Computed values

- wurtzite gallium(III) nitride, complex of a Ga vacancy and an O-for-N substitution (VGa–ON), charge +1, spin 3/2, about Cs symmetry, nucleus: Ga with 4 N at 1.93 to 1.94 Å, 1.93 Å from the atom with the most spin, mean of 2 alike, the higher in isotropic coupling's size of 2 such: DD-PBE0 on HSE06 geometries (remark: a state with opposed spins is lower; the ground state is unsure; the isotropic part lacks core polarization) isotropic ⁶⁹Ga hyperfine coupling a -34.4 MHz, axial ⁶⁹Ga hyperfine coupling b (A∥ = a + 2b) -0.44 MHz
- beta-gallium(III) oxide [C2/m], O vacancy (VO), charge +1, spin 1/2, on the O site with 3 Ga at a mean 1.91 Å, about Cs symmetry, nucleus: Ga with 3 O at 1.84 to 1.87 Å, with the most spin: r²SCAN on HSE06 geometries (remark: this charge is never the stable one; the isotropic part lacks core polarization; in a test radical the isotropic part was over 25% off the all-electron value) isotropic ⁶⁹Ga hyperfine coupling a 2123 MHz, axial ⁶⁹Ga hyperfine coupling b (A∥ = a + 2b) 71.8 MHz
- IGZO (InGaZnO4) [P2/m], Mn-for-Ga substitution (MnGa), Ga and Zn ordered in rows, charge +1, spin 3/2, about Cs symmetry, nucleus: Ga with 5 O at 1.86 to 2.17 Å, 3.36 Å from the atom with the most spin, mean of 2 alike: DD-PBE0 on HSE06 geometries (remark: the isotropic part lacks core polarization) isotropic ⁶⁹Ga hyperfine coupling a 21.8 MHz, axial ⁶⁹Ga hyperfine coupling b (A∥ = a + 2b) 1.34 MHz
- zinc-blende GaAs [F-43m], vacancy of Ga, charge -2, spin 1/2, about C3v symmetry, nucleus: Ga with 4 As at 2.43 to 2.48 Å, 4.61 Å from the atom with the most spin, mean of 6 alike: hybrid DFT (HSE06) (remark: sensitive to the k-mesh; rough, as it's sensitive to the k-mesh; the isotropic part lacks core polarization) isotropic ⁶⁹Ga hyperfine coupling a -8.48 MHz, axial ⁶⁹Ga hyperfine coupling b (A∥ = a + 2b) -0.19 MHz
- alpha-quartz SiO2 [P3221], Ga on Si's site next to N on O's site, charge +1, spin 1/2, about C1 symmetry, nucleus: Ga with 3 O at 1.74 to 2.06 Å and 1 N at 1.95 Å, part of the defect, 1.95 Å from the atom with the most spin: hybrid DFT (HSE06) (remark: the isotropic part lacks core polarization) isotropic ⁶⁹Ga hyperfine coupling a -98.4 MHz, axial ⁶⁹Ga hyperfine coupling b (A∥ = a + 2b) -2.75 MHz
- 3C-gallium(III) phosphide, Ga interstitial (Ga_i), charge +2, spin 1/2, about Td symmetry, nucleus: Ga with 4 P at 2.41 Å and 6 Ga at 2.87 Å, part of the defect and with the most spin: DD-PBE0 on HSE06 geometries (remark: the isotropic part lacks core polarization) isotropic ⁶⁹Ga hyperfine coupling a 4131 MHz, axial ⁶⁹Ga hyperfine coupling b (A∥ = a + 2b) 0.00 MHz
- rutile titania [P4_2/mnm], Ga-for-Ti substitution (GaTi), charge +1, spin 1, about Cs symmetry, nucleus: Ga with 6 O at 1.93 to 2.02 Å, part of the defect, 2.02 Å from the atom with the most spin: hybrid DFT (HSE06) (remark: the isotropic part lacks core polarization) isotropic ⁶⁹Ga hyperfine coupling a -59.2 MHz, axial ⁶⁹Ga hyperfine coupling b (A∥ = a + 2b) -0.27 MHz